Computed values

crystal & symmetry & case & method & result & measured \\
\hline
RhPt₂Sn₄ & C2/m & - & r²SCAN+rVV10 & electronic density of states near the Fermi level (within about 0.4 eV) 0.341 states/eV per atom & - \\
ordered Hf₀.₇₅Ti₀.₂₅N & C2/m & N-site C (site 1 of 5), 1 in 24 & DFT (r2SCAN) & substitutional energy 1.29 eV & - \\
Hf₂Zr₂CN & Cmmm & N-site Cl, 1 in 4 & SG4 & electronic density of states near the Fermi level (within about 0.4 eV) 0.506 states/eV per atom & - \\
TlI₃ (thallous triiodide) & Pnma & (010) surface plane, 12.4 Å film & HLE17 & CBM depth below vacuum 5.48 eV & - \\
BaTiO₃ (barium titanium oxide) & C2/c & (001) surface plane, 5.9 Å film & DFT (r2SCAN) & CBM depth below vacuum 1.44 eV & BaTiO3 (P4mm): electron affinity 3.82 eV \\
InPb2I5 & Fmmm & Zn substituting for In, 1 in 4 & TASK & total magnetization of the cell 1 μB; largest atomic spin magnetic moment 0.475 μB & - \\
Cr2Mn & - & (0001) film, about 12 Å thick ({111} on the underlying cubic axes), with Mo for the outermost Cr & PBEsol+SOC & net spin moment 0.20 Bohr magnetons per atom & - \\
Ca₂ScBiO₆ & P2₁/c & - & SevenNet-l3i5+D3(BJ) (machine-learned potential) & polycrystalline shear modulus in the Voigt-Reuss-Hill approximation 70.55 GPa; VRH-averaged elastic modulus E 181.0 GPa; Voigt-Reuss-Hill Poisson ratio ν_VRH 0.282; longitudinal wave velocity of the polycrystalline aggregate 6.509 km s⁻¹; aggregate shear-wave velocity VS 3.584 km s⁻¹; θD from elastic constants 505.7 K & - \\